HISS gives the Ta<sub>Si</sub> defect in β-Si<sub>3</sub>N<sub>4</sub> [No. 176] (net spin 1 μB at charge 0 and 0 μB at charge -1) (remark: the spin is unsure) a mass-weighted structural difference ΔQ = (Σ m<sub>i</sub> ΔR_i²)^½ between charge states 0 and -1 of 2.53 amu^½ Å and a largest atomic displacement between the 0 and -1 charge states of 0.15 Å.